Calculated properties

Task: estimate the HSE result for N_O with added H near the a-HfO₂/a-InGa₃Zn₂O₈ interface (0.6 Å into the a-InGa₃Zn₂O₈ from interface 1) (remark: one site in one model; one charge is only metastable; the glass itself may hold the carrier; the passivant doesn't stay bonded at the defect; includes a wider rearrangement of the stack; this method missed its lab check).
Answer: (+2/+1) charge transition level above the VBM of amorphous InGa₃Zn₂O₈ 2.93 eV